First-principles data

V_{Pb} (q = 0) in Pb2K2O3 (I213) was studied in DFT (r2SCAN), where its total magnetic moment change ΔM upon vacancy formation equals 0.34 Bohr magnetons. V_{Pd} (q = 0) in Pt2PdBa (P63/mmc) was studied in DFT (r2SCAN), where its total magnetic moment change ΔM upon vacancy formation equals 0.00 Bohr magnetons. Within r²SCAN+rVV10, V_{Hg} (q = 0) in ordered Mg0.5Hg0.5Te (R3m) is found to have a total magnetic moment change ΔM upon vacancy formation of 0.00 Bohr magnetons. Within DFT (r2SCAN), a neutral C vacancy in PaZrC2 (R-3m) is found to have a total magnetic moment change ΔM upon vacancy formation of 0.00 Bohr magnetons. Within DFT (r2SCAN), V_{N} (q = 0) in Mo6Ti9N14 (P63/mcm) is found to have a total magnetic moment change ΔM upon vacancy formation of 0.00 Bohr magnetons. V_{Se} (q = 0) in Mo2TaKSe6 (P-62m) was studied in r²SCAN+rVV10, where its total magnetic moment change ΔM upon vacancy formation equals 0.00 Bohr magnetons. Within r²SCAN+U, a neutral O vacancy in Li2MgMnSc2O6 (Fddd) is found to have a total magnetic moment change ΔM upon vacancy formation of 0.00 Bohr magnetons. Within DFT (r2SCAN), a neutral O vacancy in WMoO6 (P-1) is found to have a total magnetic moment change ΔM upon vacancy formation of 0.00 Bohr magnetons. Within r²SCAN+rVV10, a neutral Se vacancy in YCdAsSe (P3m1) is found to have a total magnetic moment change ΔM upon vacancy formation of 0.00 Bohr magnetons. V_{S} (q = 0) in lead sulfide (PbS) (Pnma) was studied in r²SCAN+rVV10, where its total magnetic moment change ΔM upon vacancy formation equals 0.00 Bohr magnetons. Within DFT (r2SCAN), V_{Ni} (q = 0) in Sn6Al3PtPd5Ni3Hf9Li3 (Cm) is found to have a total magnetic moment change ΔM upon vacancy formation of 0.00 Bohr magnetons. Within DFT (r2SCAN), V_{Si} (q = 0) in Si25C23 (P3m1) is found to have a total magnetic moment change ΔM upon vacancy formation of 0.00 Bohr magnetons. Within DFT (r2SCAN), v_{V} (q = 0) in thallium pyrovanadate (Tl4V2O7) (P-3m1) is found to have a total magnetic moment change ΔM upon vacancy formation of 1 Bohr magnetons. A neutral O vacancy in Sr2CoAlO6 (Fm-3m) was studied in DFT (r2SCAN), where its total magnetic moment change ΔM upon vacancy formation equals 0.00 Bohr magnetons. Within DFT (r2SCAN), V_{Ag} (q = 0) in AgCuIr2Y4 (P4/mmm) is found to have a total magnetic moment change ΔM upon vacancy formation of 0.00 Bohr magnetons. A neutral Bi vacancy in BaSn2Bi (R-3m) was studied in r²SCAN+rVV10, where its total magnetic moment change ΔM upon vacancy formation equals 0.00 Bohr magnetons.